Calculated properties

Calculations on BiVWO7 in P21 with G0W0 from r2SCAN yield a theoretical G₀W₀ gap of 2.94 eV.

With HSE06+D3, we obtain for CsYZn2Te4 in P-3m1 a ΔH_f of -1.0 eV/atom.